First-principles data

a-In-Zn-O (cation ratio In:Zn = 1:1), O atom (bonded to 2 In and 2 Zn; 3.40 Å from the defect) at interstitial H (charge +1; as a hydroxyl; nearest metals Zn at 2.4 Å, Zn at 2.6 Å, In at 2.6 Å, In at 2.8 Å and In at 3.0 Å) / r2SCAN meta-GGA (remark: such values missed their lab check; a learned potential made the glass) / ¹⁷O quadrupolar coupling constant C_Q 2.51 MHz / EFG asymmetry parameter η 0.51
Cl⁺ fragment ion production via e⁻ + WF3Cl3 → WF3Cl2 + Cl⁺ + 2e⁻ in the gas phase / r²SCAN-D4//ωB97X-D3(BJ) (remark: not checked against measurements) / thermochemical reaction threshold ΔE(0 K) 16.05 eV
bare Mo(110), full inhibitor layer of trichloro(propyl)silane (bound by Si(nPr)Cl3 → SiC3H7* + 3 Cl*), 1.54 nm² cell, 2.0 molecules per nm² / optB88-vdW//r²SCAN+rVV10 (remark: r2SCAN+rVV10 missed its lab check on layers' densities and losses; the first product reacted further) / reaction energy per molecule, averaged over the layer -4.99 eV / ΔE_rxn for re-adsorbing the most weakly bound molecule -4.38 eV
bare Co(0001), MoF6 adsorbed, 0.84 nm² cell / RPBE//r²SCAN+rVV10 (remark: not checked against measurements) / molecular ΔE_ads (negative for binding) -0.29 eV
amorphous indium gallium zinc oxide with an atomic ratio of In:Ga:Zn = 2:1:1, O atom (bonded to 3 In and 1 Ga at 1.91 to 2.22 Å), defect-free, quenched sample 4 / LAK on r²SCAN geometries (remark: such values missed their lab check; a learned potential made the glass) / ¹⁷O quadrupolar coupling constant C_Q 3.47 MHz
Si0.5Ge0.5(100)-(2×1) slab whose dimer atoms each carry one H, Ge atom (in Cl3Ge; bonded to 3 Cl, and to Ge of the surface) of reacted GeCl4 (split into Cl3Ge (on Ge) and Cl (on Si)), coverage 0.82 per nm² / PBEsol ΔSCF on r²SCAN+rVV10 geometries (remark: its lab check passed, but had no case like this; one random arrangement of the alloy; a 3p hole stands in for the 3d one; other products may be lower) / BE(Ge 3d5/2) relative to E_vac of the surface prior to adsorption (single-line experimental calibration) 35.75 eV / Ge 3d5/2 binding energy shift relative to the substrate peak 2.06 eV
wurtzite AlN (P6_3mc), point defect Va(Al), charge -2, spin 1/2, about Cs symmetry, nucleus: N with 3 Al at 1.79 to 1.80 Å, 3.48 Å from the atom with the most spin, mean of 2 alike / HSE06 hybrid DFT / isotropic ¹⁴N hfcc 2.25 MHz / axial part b of the ¹⁴N hyperfine interaction (A∥ = a_iso + 2b) 1.64 MHz / ¹⁴N quadrupole coupling constant e²qQ/h -0.52 MHz / EFG asymmetry parameter η 0.37 / ∫(ρ↑ − ρ↓) dV over the atom's Voronoi cell 0.030 electrons / s-orbital spin population in the atom's PAW sphere 0.001 electrons
clean Ge(111)-(2×2) with adatoms, neutral As atom on Ge's site, 1.66 nm² cell / r²SCAN+rVV10 (remark: this method missed its lab check) / segregation energy from the sixth atomic layer to an adatom's place (negative if favourable) -0.45 eV / segregation energy from the sixth atomic layer to the top atomic layer (a threefold site) (negative if favourable) -1.05 eV / segregation energy from the 6th to the 2nd atomic layer, negative if favorable -0.56 eV / segregation energy from the 6th to the 3rd atomic layer, negative if favorable -0.23 eV
*CH2CHC(O)CHCHCHCH → *CH2CHC(O)CHCHCHC + *H over Ni(111) / harmonic transition-state theory on RPBE//rev-vdW-DF2 (remark: close to its periodic image, so may depend on the cell's size) / log10 of the forward rate coefficient in s⁻¹ at 200 °C 7.5 / log10 of the forward rate coefficient in s⁻¹ at 300 °C 8.5 / log10 of the forward rate coefficient in s⁻¹ at 400 °C 9.2 / log10 of the reverse rate constant in s⁻¹ at 300 °C, per site at unit coverages 8.1
TiN (Fm-3m), under a constant hydrostatic tension of 2 GPa, in tension along [100], other stresses relaxed, stress and strain counted from the hydrostatic state / DFT (PBEsol) / Cauchy stress at 1% tensile strain 5.63 GPa / Cauchy stress at 2.5% tensile strain 12.8 GPa / Cauchy stress at 5% tensile strain 22.0 GPa / Cauchy stress at 7.5% tensile strain 28.5 GPa
pyridine adsorbed on Si(100)-(2×1), with one Cl on each dimer atom, coverage 0.85 per nm², intact / RPBE-D3//r²SCAN+rVV10 (remark: not checked against measurements) / adsorption energy E_ads (negative = exothermic) -0.28 eV
amorphous HfO2 with 6.7 OH per nm², reaction [C6H5N]H* + Hf(NEtMe)4 → [C6H5N]Hf(NEtMe)3* + HNEtMe (Hf(NEtMe)4 = tetrakis(ethylmethylamido)hafnium) at a full inhibitor layer of aniline (bound by aniline + OH* → C6H6N* + H2O; 4.2 per nm²), 1.19 nm² cell, gas at 10 Pa / transition-state theory on rev-vdW-DF2//r²SCAN+rVV10 (remark: not checked against measurements; a higher saddle may lie on the way; an unconfirmed saddle; crowded by its periodic images; one patch of a glass that a learned potential made; with estimated vibrations) / base-10 logarithm of the unimolecular rate constant from the adsorbed state in s⁻¹ at 250 °C -13.5